With RPBE on rescaled rev-vdW-DF2 geometries, we obtain for inward diffusion of S at the Si-terminated C54-TiSi2(111) surface (axes a < b < c, 1.5 S atoms/nm², from its most stable site up to 2.15 Å deep to that 2.15 to 4.3 Å deep) (remark: not checked against measurements; the clean surface is partly reconstructed; a host atom moved far off its site; metastable, as a structure with a displaced host atom lies lower; the saddle leads to a state with a displaced host atom; not the effective barrier, as the route passes a lower minimum that would trap the atom) a transition-state energy relative to the initial state, excluding zero-point energy of 2.13 eV.